First-principles data

Formula; System; Functional; Remark; ε(0/-1) − E_VBM, a-In2O3 [eV]; ε(-1/-2) − E_VBM, a-In2O3 [eV]
interstitial O near the a-HfO2/a-In2O3 interface; 2.3 Å into the amorphous In2O3 from interface 2, bonded to 1 In + 1 O at charge +2, bonded to 3 In at charge -2; HISS; "one site in one model; a metastable level in HSE06; the glass itself may hold the carrier; the defect moves or rebonds away from this site; not converged with the cell's size; its depth differs with its charge; the same calculation in HSE06 missed its lab check"; 2.84; 2.10